Computed values

Compound	System	Functional	Remark	Shortest bond length Cu-Cu [Å]	Longest bond length Cu-Cu [Å]	Bond length Cu-C (to the adsorbate) [Å]
bare Cu(111) slab	surface Cu atom (bonded to 9 Cu, and to C of the adsorbate; level with the adsorbate-free surface's top heavy atom; one of 3 alike) beside reacted W(CO)6 (split into C5O5W (on Cu) and CO (on Cu)), areal coverage of 1.14 per square nanometer	r2SCAN+rVV10	other products may be lower	2.49	2.55	2.03